Simulation summary

Calculations on NaLa2USe6 (R3) with r²SCAN+rVV10 yield an E_form of -1.8 eV per atom. With r²SCAN+rVV10, we obtain for CoTb6Te2 (Pmc21, No. 26) an E_form of -0.8 eV per atom.